First-principles data

1. alpha-Mg3Sb2, neutral copper in an interstitial position (Cu_{i}), Mg-rich chemical potentials, 45 atoms per supercell, biaxial ε∥ = -1.5% in (0001): GGA-PBEsol energy of formation 0.77 eV
2. TiZrC2 [P4/mmm, tetragonal], (110) surface, 11.4 Å slab: GGA-PBE vacuum work function 4.11 eV
3. ZnI2, free-standing 2D crystal: HSE calculated largest gap near EF 3.900 eV, calculated energy of the lowest unoccupied state relative to the highest occupied state 3.900 eV
4. RuCo6 [C2/m], (100) surface, 3.9 Å film: GGA-PBEsol surface formation energy 3.15 J/m^2
5. tetragonal YC2, neutral carbon vacancy defect (v_{C}), 24-atom simulation cell, C-rich chemical potentials: r²SCAN energy of formation 0.65 eV
6. TiSiC2 [P6_3mc, hexagonal]: GGA-PBE ΔEf -0.13 eV/atom
7. SnCdSSe [R3m, rhombohedral], free-standing 2D crystal, number of layers: 3: rev-vdW-DF2 (remark: doubtful) ionization potential 5.15 eV
8. AlB2-type VB2, phosphorus-for-boron substitution (P_{B}), 1 of 16 replaced: GGA-PBEsol lattice parameter a 3.025 angstrom, c-axis length 3.019 angstrom, mean dopant-site bond length (CN = 3) 1.862 angstrom, lattice volume change on a per-atom basis 4.032 %
9. Pd7Se2 [P21/c], (010) surface, 10.7 Å film: GGA-PBEsol average nearest-neighbor distance ⟨dNN⟩ 2.406 angstrom, geometric slab thickness excluding atomic radii 10.34 angstrom, shortest interatomic distance 2.345 angstrom
10. RuNiAl2 [P4/mmm]: MACE-MPA-0 (machine-learned potential) Voigt–Reuss–Hill shear modulus 102.2 GPa, aggregate Young's modulus Y (VRH) 256.7 GPa, C11 312.0 GPa, C12 128.5 GPa, C13 101.3 GPa, C33 299.1 GPa
11. Au2Cu3 [C2/m]: PET-OMat-S (machine-learned potential) B0 137 GPa
12. PbCdTe2 [R-3m, rhombohedral], (11-20) surface, 6.5 Å slab: DFT-LDA (remark: doubtful: the gap is so narrow that the bands may be crossed or inverted) calculated smallest valence-to-conduction band gap at the same k-point 0.147 eV
13. WMoN2 [P-3m1, trigonal], (10-10) surface, 4.9 Å slab: GGA-PBEsol average nearest-neighbor distance ⟨dNN⟩ 2.079 angstrom, geometric slab thickness excluding atomic radii 3.662 angstrom, shortest interatomic distance 2.075 angstrom
14. SnGeO4 [P2_1/c, monoclinic], (010) surface, 4.6 Å slab: GGA-PBEsol average nearest-neighbor distance ⟨dNN⟩ 1.881 angstrom, geometric slab thickness excluding atomic radii 4.319 angstrom, shortest interatomic distance 1.828 angstrom
15. FeNiTe2 [P-3m1], (11-20) surface, 7.8 Å film: GGA-PBE (remark: doubtful) density of states within about 0.2 eV of the Fermi energy 0.868 states/eV per atom
16. Ga2TeSe [P6_3mc, hexagonal], free-standing 2D crystal, number of layers: 3: PBE+D3(BJ) CBM effective mass 0.14 m_0
17. HfAl3 [C2/m, monoclinic], molybdenum-for-hafnium substitution (Mo_{Hf}), 1 of 8 replaced: GGA-PBEsol ΔE_sub 1.11 eV
18. InGaP2 [R3m, rhombohedral], germanium-for-phosphorus substitution (Ge_{P}) (next to 1 Ga and 3 In), doped with 25% germanium: HSEsol (remark: doubtful) total spin moment ms of the cell 0.000 μ_B, highest spin magnetic moment among all atomic sites 0.000 μ_B
19. Ge2As2Te5 [P-3m1, trigonal]: rVV10 calculated largest gap near EF 0.354 eV, calculated energy of the lowest unoccupied state relative to the highest occupied state 0.354 eV
20. MgSiN2 [R3m, rhombohedral], carbon-for-nitrogen substitution (C_{N}) (3-fold site), 1 of 14 replaced: GGA-PBE (remark: doubtful: the moment doesn't fit the electron count, so bands are partly filled on this k-mesh) total spin moment ms of the cell 0.778 μ_B, highest spin magnetic moment among all atomic sites 0.084 μ_B
21. CsScF4 [I-4m2], (100) surface, 8.1 Å film: optB88-vdW conduction band minimum below the vacuum level 1.98 eV
22. Li3N [P6/mmm], neutral Li vacancy (2-fold site), under +1% of biaxial strain in the (0001) plane, 32-atom cell: GGA-PBE average outward movement of the atoms coordinating the defect site 0.056 angstrom, max. displacement of host atoms 0.056 angstrom
23. Os [P6_3/mmc, hexagonal], (10-10) surface, 11.8 Å slab: GGA-PBEsol average nearest-neighbor distance ⟨dNN⟩ 2.645 angstrom, geometric slab thickness excluding atomic radii 10.01 angstrom, shortest interatomic distance 2.624 angstrom
24. YInGeMoS8 [I-4m2]: GGA-PBEsol theoretical density 3.644 g/cm^3, average nearest-neighbor distance ⟨dNN⟩ 2.292 angstrom, lattice parameter a 8.658 angstrom, c-axis length 7.646 angstrom, average distance d_avg from Y to the 8 nearest atoms 2.743 angstrom, average distance d_avg from In to the 8 nearest atoms 2.856 angstrom